Calculated properties

PBEsol gives YAg2Sn (Fm-3m, #225) an incompressibility of 86 GPa.
PBE gives rock-salt scandium monoarsenide (Fm-3m, #225) an incompressibility of 86 GPa.
PET-OMAD-S (machine-learned potential) predicts that YCo3B2 (P6/mmm, #191) has an incompressibility of 208 GPa.
PBEsol predicts that Hf2TaC2N (P3m1) has an incompressibility of 283 GPa.
PET-OMAD-S (machine-learned potential) gives NbV2B6 (R-3m, #166) an incompressibility of 253 GPa.
PBEsol gives TaNbC (P3m1) an incompressibility of 254 GPa.
PET-MAD-S 1.6 (machine-learned potential) predicts that InAuCuSn (P3m1, #156) has an incompressibility of 80 GPa.
LDA predicts that B2 ScCu (Pm-3m) has an incompressibility of 109 GPa.
LDA predicts that zinc-blende AlAs (F-43m) has an incompressibility of 76 GPa. As measured, it has a bulk modulus of 77 GPa (zincblende).
PBEsol gives WSiAs (P4/nmm, #129) an incompressibility of 187 GPa.
PBEsol gives SrAu2Si2 (I4/mmm, #139) an incompressibility of 99 GPa.
PET-OMAD-S (machine-learned potential) predicts that Al2GaN3 (I4/mmm, #139) has an incompressibility of 252 GPa.